formula	system	theory	remark	result
pristine (010) facet of β-phase Ga2O3	Cl atom (bonded to 2 Ga of the surface) of reacted ZrCl4 (split into Cl3Zr (on Ga and O) and Cl (on Ga)), surface coverage 0.73 nm⁻²	r2SCAN on r2SCAN+rVV10 geometries	the surface is metastable, as it has a lower form; other products may be lower	ground-state Bader charge of Cl -0.52 e; Bader charge of Cl with the core hole (hole charge included) 0.10 e; extra electrons in the adsorbate's Bader volumes with the core hole relative to the ground state (overestimate of charge transfer) 0.30
thermal ALD of TiSi2 on Si/Ti-terminated C54-TiSi2(131) (axes a < b < c) from Ti(N(CH3)2)2Cl2, then Si2H6	doses: 10 Pa for 2 s then 100 Pa for 10 s, with 5 s purges	a mean-field microkinetic model on rev-vdW-DF2 (worse than guessing on published processes)	this model missed its lab check; growth from the precursor alone may be false; the model has no sink for the precursor's carbon, so any that stays limits growth; saturation is unsure, as dense layers rebuild the surface; no growth of TiSi2, with solid C favoured; that may be false, as this functional puts deposition too far uphill	net Si atom uptake per ALD cycle at 200 °C 0.00 atoms/nm²; net Ti atom uptake per ALD cycle at 200 °C 0.00 atoms/nm²; net Si atom uptake per ALD cycle at 300 °C 0.043 atoms/nm²; net Ti atom uptake per ALD cycle at 300 °C 0.022 atoms/nm²
NH2/OH/NH-terminated a-Si2N2O (1.7, 3.4 and 3.4 groups/nm², respectively)	etch step (*NH)2(*O)Si(OH) + H2O(g) + H2O(g) → (*NH)2Si(OH)2 + *OH + H2O(g) (H2O breaking the Si-O back bond, with a second H2O as the proton's relay), central Si with r(Si–O) = 1.62, 1.66 Å and r(Si–N) = 1.70, 1.73 Å before reaction, scissile bond 1.66 Å, A_cell = 1.18 nm²	r2SCAN+rVV10	its edge-sharing tetrahedra may be unusually reactive; one patch of a glass that a learned potential made; one site of one small amorphous model; the surface is metastable, as it has a lower form	zero-point energy correction to the reaction energy from separated reactants to separated products 0.08 eV
hydroxylated α-cristobalite SiO2(101) (single silanols, 4.9 OH/nm²)	band of the O-H stretch of OH bonded to Hf (the 3rd highest in wavenumber of 3 such; one mode per cell) at the reacting site before the step Hf-O-H* + TiCl4 → Hf-O-TiCl3* + HCl (earlier: HfCl4 binds at O-H and loses Cl as HCl, then H2O replaces the grafted group's Cl with OH, releasing HCl (three times)), 1.6 nm² supercell	PBEsol	-	mean internuclear distance r of the bonds taking part in the stretch 0.973 angstrom
P diffusion along the coincidence interface of Mo(110) with Ti-terminated TiN(111)	matched at 14:13 surface cells, rotated by 0.8°, TiN strained by 0.2% and -2.7%	PBEsol	the same calculation in r2SCAN missed its lab check; an idealized interface	segregation energy referenced to the solute's lowest-energy site in bulk Mo (negative values favor segregation) -0.77 eV
amorphous oxide with a metal composition of In:Ga:Zn = 3:2:1	O atom (of a hydroxyl; neighbours Ga at 1.93 Å (which has 5 O), In at 2.23 Å (6 O); H at 0.987 Å; 0.99 Å from the defect) at interstitial H (charge +1; as a hydroxyl; nearest metals Ga at 2.4 Å, In at 2.6 Å, Ga at 2.7 Å, Ga at 3.1 Å and Ga at 3.2 Å), convolved with a 1 eV broadening function, energies calibrated on the observed peak of ZnO	LAK with a full core hole on r2SCAN geometries	not checked against measurements; a learned potential made the glass; includes a lasting rearrangement of the glass	O K-edge XAS peak cross-section (1st of 3 peaks) 1.12 Mb; O K-edge XAS intensity at the top of peak 2 of 3 (as a cross section) 1.24 Mb; oxygen K-edge X-ray absorption cross section at peak 3 of 3 0.39 Mb
amorphous In-Ga oxide (In:Ga = 3:1)	O atom (bonded to 4 In; 3.48 Å from the defect) at interstitial H (charge +1; as a hydroxyl; nearest metals Ga at 2.2 Å, In at 2.6 Å, In at 3.0 Å, Ga at 3.1 Å and In at 3.2 Å)	LAK on r2SCAN geometries	such values missed their lab check; a learned potential made the glass	oxygen-17 quadrupolar coupling C_Q -1.80 MHz
substitutional Ga replacing one N atom in the outermost plane of the N-terminated ε-TaN(10-11) surface	Ga displaced from the lattice site after relaxation	rev-vdW-DF2	metastable, as the impurity lies lower away from the site	Ga height above the topmost atoms of the clean surface 1.15 angstrom; Ga offset from the lattice site 1.18 angstrom; r(Ga–nearest Ta) 2.66 angstrom; r(Ga–nearest N) 3.17 angstrom; Ga Bader charge -0.33 e; maximum host-atom displacement 0.11 angstrom